Computed values

Within SOGGA11, IrCsSe2 (P63/mmc) is found to have a hole effective mass (harmonic mean over directions) of 0.815 m_e, a G_VRH of 27.89 GPa, an E_VRH of 68.55 GPa, a stiffness matrix element C11 of 118.6 GPa and a stiffness matrix element C12 of 34.05 GPa.